Computed values

crystal & symmetry & case & functional & result \\
\hline
Ti2Co2Cu & P4/mbm & - & PET-OMat-S (machine-learned potential) & K$_{0}$ 153 GPa \\
Sr$_{3}$MgCu$_{3}$ & P2$_{1}$/m, no. 11 & $\mathrm{V_{Sr}}^{×}$ defect (6-fold site), supercell size: 28 atoms & r2SCAN+rVV10 & electronic density of states near the Fermi level (within about 0.4 eV) 0.550 states/eV per atom \\
scheelite-type BaMoO4 & I41/a & Sb substituting for Mo, 1 in 8 & GGA-PBEsol & ΔE$_{sub}$ 6.00 eV \\
Y$_{3}$Rh$_{2}$NiIn$_{3}$ & P31m, no. 157 & - & BEEF-vdW & electronic density of states near the Fermi level (within about 0.4 eV) 0.660 states/eV per atom \\
PtPdTe$_{4}$ (110) & C2/m, no. 12 & film thickness 4.0 Å & r²SCAN & work function 4.54 eV \\
BaBPO$_{5}$ & P3$_{1}$21, no. 152 & $\mathrm{F_{O}}$ defect (next to 1 B and 1 P), 1 of 15 replaced & BLYP & net magnetic moment of the simulation cell (spin only) 1 μB; maximum local spin moment 0.599 μB \\
SrCaRh$_{2}$Ge$_{2}$ & P4mm, no. 99 & $\mathrm{Ta_{Ca}}$ defect, 1 of 4 replaced & r2SCAN+D3(BJ)-ATM+SOC & ΔE$_{sub}$ 2.14 eV \\
Sr2Cu6As5 & I4/mmm & neutral Sr interstitial, 26-atom cell, from the pure elements & PET-MAD-S 1.6 (machine-learned potential) & defect formation energy 1.39 eV \\